bare Pt(111), one impact of a neutral 14.3 eV Xe atom, incident at 45° from the normal, on a line that passes 1.37 Å from Pt at the top and 0.74 Å from Pt at the top, slab at 0 K, depths below the host's highest atom, negative above it by r2SCAN molecular dynamics (remark: one trajectory, not a mean) => total kinetic energy of the slab atoms after 1.3 fs 0.00 eV, total kinetic energy of the slab atoms after 16.5 fs 0.00 eV, total kinetic energy of the slab atoms after 30.6 fs 0.00 eV, total kinetic energy of the slab atoms after 44.8 fs 0.00 eV, total kinetic energy of the slab atoms after 59 fs 0.00 eV, total kinetic energy of the slab atoms after 73.7 fs 0.13 eV
Si(100)-(2×1):H with one H per dimer atom, PH3 adsorbed, simulation cell cross-section 1.18 nm² by r2SCAN+rVV10 (remark: not checked against measurements) => ΔE_ads for the molecularly adsorbed state (negative = stable) -0.20 eV